Computed values

Q: What does DFT-r2SCAN give for Ag2Zn2AlGaTe6 (No. 1)?
A: The elastic-constant Debye temperature T_D is 200.9 K.

Task: estimate the rVV10 result for C4H4Br2HgN2 (No. 15).
Answer: elastic-constant Debye temperature T_D 144.9 K

Q: What does DFT-HSE06 give for W3Nb3Pt2 (No. 25)?
A: The elastic-constant Debye temperature T_D is 345.9 K.

Task: estimate the DFT-HSE06 result for Y3ScGa4O12 (No. 6) (on the lattice of Y3ScAl4O12).
Answer: elastic-constant Debye temperature T_D 643.6 K

Task: estimate the DFT-HSE06 result for Cd3SbCl3 (No. 6).
Answer: elastic-constant Debye temperature T_D 132.2 K

Q: What does DFT-PBEsol give for Cu2HgSiSeS2Te (Cm)?
A: The elastic-constant Debye temperature T_D is 242.5 K.

Task: estimate the DFT-PBEsol result for CeNF (No. 166).
Answer: elastic-constant Debye temperature T_D 417.8 K

Q: What does SevenNet-0 (machine-learned potential) give for In2AlAs3 (No. 8)?
A: The elastic-constant Debye temperature T_D is 230.8 K.

Q: What does DFT-r2SCAN give for Cu3TeS3F (No. 160)?
A: The elastic-constant Debye temperature T_D is 258.3 K.

Q: What does HSEsol give for V2Al (No. 139)?
A: The elastic-constant Debye temperature T_D is 632.9 K.

Task: estimate the MACE-MPA-0 (machine-learned potential) result for MnZn6 (No. 65).
Answer: elastic-constant Debye temperature T_D 308.4 K

Task: estimate the DFT-r2SCAN result for W2B3 (No. 63) (on the lattice of Cr2B3).
Answer: elastic-constant Debye temperature T_D 752.0 K

Task: estimate the DFT-r2SCAN result for Be2Si2P3Sb (No. 5) (on the lattice of Be2Si2P3As).
Answer: elastic-constant Debye temperature T_D 579.8 K

Task: estimate the SG4 result for Mg3Cd2ZnSe6 (No. 156).
Answer: elastic-constant Debye temperature T_D 206.0 K

Task: estimate the PET-OMat-S (machine-learned potential) result for Ga2Al3AsSb4 (No. 8).
Answer: elastic-constant Debye temperature T_D 277.1 K

Q: What does GFN1-xTB (tight binding) give for ZrSi3C4 (No. 38)?
A: The elastic-constant Debye temperature T_D is 621.4 K.